First-principles data

* amorphous InGaZnO4 (cooled at 3 K/ps), O atom (bonded to 2 Ga and 2 Zn; to 1 In, 1 Ga and 1 Zn without the defect; 2.33 Å from the defect) at interstitial H (charge -1; as a hydroxyl; nearest metals Ga at 2.4 Å, In at 2.6 Å, Ga at 2.7 Å, Ga at 2.9 Å and Zn at 3.1 Å): DFT-r2SCAN (remark: not checked against measurements; a learned potential made the glass; metals trap two of the electrons, and in HSE06 such forms are almost never as stable as charge +1; without the cell's charged background, about 0.2 eV higher per unit of positive charge; with the core hole its sign may differ) O 1s BE shift (initial state only) vs. mean O BE of the defect-free film -0.13 eV, change in the atom's initial-state O 1s binding energy on introducing the defect -0.23 eV